- amorphous GeSe network, reaction Ge-Ge + H2 → Ge-H + H-Ge of one molecule with one Ge-Ge bond, Ge–Ge bond length 2.72 Å (typical), attacked Ge with 2 Se and 1 Ge neighbours, leaving Ge with 2 Se and 2 Ge neighbours at 114°, 115° and 127° to the bond, molecule beside the bond before reacting: r2SCAN+rVV10 (remark: a learned potential made the glass) distance from the attacked Ge to the leaving Ge 2.71 Å, distance from the attacked Ge to the molecule's attacking H 5.47 Å, distance from the molecule's attacking H to the transferred H 0.75 Å, distance from the leaving Ge to the transferred H 4.68 Å